Simulation summary

According to HSE06, monoclinic Cu4Cd2Sn2Te7S (space group #8) (remark: doubtful: it includes the strain energy of another functional's geometry) has an energy of mixing from Cu2CdSnTe4 and Cu2CdSnS4 in the I-42m structure of 15.78 meV/atom.